DFT results

Calculations on triclinic Y6IrCl10 (space group P-1) with r2SCAN+rVV10 yield an EFG V_zz (Ir) of 48.8 ×10²¹ V/m², an Ir quadrupolar asymmetry parameter η_Q of 0.14, an Ir NQCC (absolute value) of 963 MHz and a position of the highest-frequency peak in the iridium NQR spectrum of 483 MHz. With r2SCAN, we obtain for tetragonal MgMn2AuN (space group P4/mmm) an EFG V_zz (Au) of -9.58 ×10²¹ V/m², an Au quadrupolar asymmetry parameter η_Q of 0.00, an Au NQCC (absolute value) of 127 MHz and a position of the highest-frequency peak in the gold NQR spectrum of 63.4 MHz. With r2SCAN+rVV10, we obtain for KHg2AuBr8 (space group P-1) an EFG V_zz (Hg) of -53.1 ×10²¹ V/m² and a Hg quadrupolar asymmetry parameter η_Q of 0.11. With r2SCAN, we obtain for rhombohedral Sc4Pd2PtAu (space group R-3m) an EFG V_zz (Pt) of 1.46 ×10²¹ V/m² and a Pt quadrupolar asymmetry parameter η_Q of 0.00. Calculations on CoAuAl2 (space group P4/mmm) with r2SCAN yield an EFG V_zz (Au) of -12.1 ×10²¹ V/m² and an Au quadrupolar asymmetry parameter η_Q of 0.00. With r2SCAN, we obtain for tetragonal Li4Au2InAl (space group P-4m2) an EFG V_zz (Au) of 3.64 ×10²¹ V/m², an Au quadrupolar asymmetry parameter η_Q of 0.78, an Au NQCC (absolute value) of 48.1 MHz and a position of the highest-frequency peak in the gold NQR spectrum of 26.4 MHz. With r2SCAN+rVV10, we obtain for tetragonal Ba2Ag3AuBi4 (space group P-4m2) an EFG V_zz (Au) of -2.37 ×10²¹ V/m² and an Au quadrupolar asymmetry parameter η_Q of 0.00. With r2SCAN, we obtain for tetragonal Y2MgIr (space group P4/mmm) an EFG V_zz (Ir) of -4.40 ×10²¹ V/m², an Ir quadrupolar asymmetry parameter η_Q of 0.00, an Ir NQCC (absolute value) of 86.8 MHz and a position of the highest-frequency peak in the iridium NQR spectrum of 43.4 MHz. Calculations on orthorhombic Nb5Pt (space group Cmmm) with r2SCAN yield an EFG V_zz (Pt) of -4.64 ×10²¹ V/m² and a Pt quadrupolar asymmetry parameter η_Q of 0.51. Calculations on orthorhombic La2RhPtIn4 (space group Amm2) with r2SCAN yield an EFG V_zz (Pt) of -13.3 ×10²¹ V/m² and a Pt quadrupolar asymmetry parameter η_Q of 0.95. Calculations on La8Au2Al (space group Imm2) with r2SCAN yield an EFG V_zz (Au) of -6.54 ×10²¹ V/m², an Au quadrupolar asymmetry parameter η_Q of 0.81, an Au NQCC (absolute value) of 86.5 MHz and a position of the highest-frequency peak in the gold NQR spectrum of 47.7 MHz. With r2SCAN, we obtain for orthorhombic Ca2Pt2Cd (space group Immm) an EFG V_zz (Pt) of -28.6 ×10²¹ V/m² and a Pt quadrupolar asymmetry parameter η_Q of 0.93.